Simulation summary

MACE-MPA-0 (machine-learned potential) run on Sc₃Sb₂Te (space group P6₃/mmc), neutral interstitial Te (Teᵢ), 48-atom cell, from the pure elements finished: defect formation energy = 3.00 eV
SOGGA run on La₂ScZn (space group P4mm), neutral Zn vacancy (V_Zn), 32-atom cell, from the pure elements (remark: doubtful: it includes the strain energy of another functional's geometry) finished: defect formation energy = 1.54 eV
DFT (PBEsol) run on In3Ga4As7 (space group P1), neutral Ga-on-In antisite (site 1 of 3), 28-atom cell, from the pure elements finished: defect formation energy = -0.21 eV
rVV10 run on Sn2Sb2Se5 (space group P-3m1), neutral Se-on-Sb antisite, 36-atom cell, from the pure elements finished: defect formation energy = 1.31 eV
MACE-MPA-0 (machine-learned potential) run on MgCdZn₄O₆ (space group P3), neutral Zn vacancy (V_Zn) (site 2 of 2), 36-atom cell, from the pure elements finished: defect formation energy = 4.55 eV
r2SCAN meta-GGA run on Sc3Si2 (space group P4/mbm), neutral Si vacancy, 30-atom cell, Sc-rich finished: defect formation energy = 0.63 eV
r2SCAN meta-GGA run on La₂YGaN (space group P4/mmm), neutral interstitial Y (Yᵢ), 30-atom cell, from the pure elements (remark: doubtful: the cell's symmetry or starting geometry may have kept it from a lower structure) finished: defect formation energy = 3.70 eV
PET-MAD-S 1.6 (machine-learned potential) run on VNi2Al3 (space group P4/mmm), neutral Al vacancy (13-fold site), 24-atom cell, from the pure elements finished: defect formation energy = 2.58 eV
DFT (PBEsol) run on Fe7B3 (space group P63mc), neutral C interstitial, 40-atom cell, Fe-rich finished: defect formation energy = 0.61 eV
DFT (PBEsol) run on BaHAt (space group P4/nmm), neutral H vacancy, 24-atom cell, from the pure elements finished: defect formation energy = 1.15 eV
r2SCAN meta-GGA run on Hf₆PtSn (space group Pm3̄), neutral Pt vacancy (V_Pt), 32-atom cell, from the pure elements finished: defect formation energy = 5.43 eV
HSE06 hybrid DFT run on Sr2Zn3Al4Si (space group P-4m2), neutral Si interstitial, 30-atom cell, from the pure elements (remark: doubtful: it includes the strain energy of another functional's geometry) finished: defect formation energy = 2.96 eV